Calculated properties

rSCAN run on Pb3ZrNb2O9 (space group P4/mmm, #123) finished: density of states within about 0.4 eV of the Fermi energy = 0.293 states/eV per atom
r²SCAN run on CdTe (space group I4/mmm, #139) (remark: doubtful) finished: density of states within about 0.4 eV of the Fermi energy = 0.291 states/eV per atom
DFT-LDA run on Cu2SSe (space group P3m1), -0.75% biaxial strain in the (0001) plane finished: density of states within about 0.4 eV of the Fermi energy = 0.300 states/eV per atom, E_strain = 1.325 meV/atom, mean biaxial stress (tension positive) = -1.443 GPa
GGA-PBE run on Mo3ReS8 (space group Pmm2, #25), -3% biaxial strain in the (010) plane finished: density of states within about 0.4 eV of the Fermi energy = 0.219 states/eV per atom
PBE+D3(BJ) run on NbW3S8 (space group Pmm2, #25), -2.4% uniaxial strain along [001] finished: density of states within about 0.4 eV of the Fermi energy = 0.234 states/eV per atom, E_strain = 7.542 meV/atom, applied uniaxial stress (σ > 0 for tension) = -5.642 GPa
r²SCAN run on Ta2Nb3TiC6 (space group Pm), -1.2% uniaxial strain along [010] finished: density of states within about 0.4 eV of the Fermi energy = 0.323 states/eV per atom, E_strain = 2.817 meV/atom, applied uniaxial stress (σ > 0 for tension) = -6.566 GPa
GGA-PBEsol run on NbSiC2 (space group P3m1, #156), P3m1 order with 38% unlike pairs finished: density of states within about 0.4 eV of the Fermi energy = 0.400 states/eV per atom, E − E(P63mc ordering) = -30.30 meV/atom
r²SCAN run on Ba3TaTi2O9 (space group P4/mmm, #123) (remark: doubtful) finished: density of states within about 0.4 eV of the Fermi energy = 0.199 states/eV per atom